Simulation summary

| compound | space group | method | average frequency ω_avg of the polar lattice vibrations [1/cm] |
|---|---|---|---|
| CuMoO4-III | P-1 | derived from displacements and Berry phases for the dielectric response (r²SCAN) | 214 |